First-principles data

At the DFT-PBE level, LaYRu6Si4 (P6/mmm, #191) (remark: doubtful: it includes the strain energy of another functional's geometry) shows an energy of mixing from YRu3Si2 and LaRu3Si2 in the P6/mmm structure of 5.980 meV/atom.